First-principles data

crystal  case  functional  remark  surface-layer segregation energy, referenced to the ninth layer, negative if favourable [eV]  layer-9-to-layer-2 segregation energy, negative values favour segregation [eV]  segregation energy from layer 9 to layer 3 (between dimer rows), negative if favorable [eV]  third-layer segregation energy under a dimer row, referenced to the ninth layer, negative if favourable [eV]  energy of the atom in the fourth layer between the dimer rows relative to the ninth layer [eV]  segregation energy from the ninth to the fourth atomic layer (under a dimer row), negative if favourable [eV]
clean Si(001)-2×1, strained by −3.0% in its plane  neutral Ge atom on Si's site, 2.22 nm² cell  HSE06-D3(BJ)//r²SCAN+rVV10  r2SCAN+rVV10 missed its lab check  -0.37  -0.01  -0.03  0.04  -0.04  0.03